Computed values

At the r²SCAN level, SrCa2Al6C6 (P-3m1) shows a ΔHf of -0.31 eV/atom.

At the r2SCAN+rVV10 level, AuRb2 (P-3m1, No. 164) shows a ΔHf of -0.11 eV/atom.

At the r²SCAN level, AuAgSe (P2_1/m, No. 11) shows a ΔHf of -0.10 eV/atom.

At the r²SCAN level, CuLi7Si4O12 (P1, No. 1) shows a ΔHf of -2.58 eV/atom.

According to r2SCAN+rVV10, W3Sc2O12 (Pbcn, No. 60) has a ΔHf of -2.79 eV/atom. In the lab, W3Sc2O12 (Pbcn) shows a formation enthalpy of -4657 kJ/mol.

At the HSE06+D3 level, Cd3O2H2Cl4 (R-3m, No. 166) shows a ΔHf of -1.17 eV/atom.

According to r²SCAN, Zr3B2N2 (P6_3/mmc, No. 194) has a ΔHf of -1.56 eV/atom.

At the r2SCAN+U level, V2NiO6 (C2/c, No. 15) shows a ΔHf of -2.11 eV/atom.

According to r2SCAN+rVV10, In2Se5 (P212121) has a ΔHf of -0.45 eV/atom.

At the r²SCAN level, Al2HfGe (I4/mmm, No. 139) shows a ΔHf of -0.38 eV/atom.

At the r²SCAN level, TiHf2Ge2 (P4/mbm, No. 127) shows a ΔHf of -0.76 eV/atom.

According to r²SCAN, NbIr3 (P63/mmc) has a ΔHf of -0.68 eV/atom.